Pb4SSeTe2 (No. 160), at 3 GPa / SevenNet-l3i5 (machine-learned potential) / lowest optical phonon at the zone centre (negative if imaginary): 35.14 cm⁻¹
Ga2Sc2BN5 (Imm2) / hybrid DFT (HSE06) / lowest optical phonon at the zone centre (negative if imaginary): -411.0 cm⁻¹
Ir2CaBaN2 (No. 115) / DFT (PBEsol) / lowest optical phonon at the zone centre (negative if imaginary): 65.86 cm⁻¹ / resistivity from phonons at 300 K (in the basal plane): 4.002 μΩ cm / electron-phonon coupling constant λ: 0.161
RbKS5 (Cm) / DFT (r2SCAN) / lowest optical phonon at the zone centre (negative if imaginary): 35.25 cm⁻¹ / mean electronic relative permittivity: 3.289 / long-wavelength refractive index (mean over directions): 1.814
PbAlMn (No. 107) / HISS (remark: doubtful: it relaxed to a cell whose proportions differ from the given one's by over 8%) / lowest optical phonon at the zone centre (negative if imaginary): 42.94 cm⁻¹
ordered GeS1.5Te0.5 (No. 156) / rVV10 / lowest optical phonon at the zone centre (negative if imaginary): 26.88 cm⁻¹
MoCaSrBaO6 (No. 216) / hybrid DFT (HSE06) / lowest optical phonon at the zone centre (negative if imaginary): -152.1 cm⁻¹
Cd5S3Se2 (I-4m2) / hybrid DFT (HSE06) / lowest optical phonon at the zone centre (negative if imaginary): 38.84 cm⁻¹
ZrAg3KSe4 (No. 215), -0.8% [110] uniaxial strain / DFT (PBEsol) / lowest optical phonon at the zone centre (negative if imaginary): 41.56 cm⁻¹
Ta2Si3C5 (No. 156), -0.75% [0001] uniaxial strain / DFT (r2SCAN) / lowest optical phonon at the zone centre (negative if imaginary): 63.69 cm⁻¹
TiTa2CN2 (P-3m1) / HSEsol / lowest optical phonon at the zone centre (negative if imaginary): 123.5 cm⁻¹
NiCoLa2O6 (No. 148) / DFT (r2SCAN) / lowest optical phonon at the zone centre (negative if imaginary): 80.20 cm⁻¹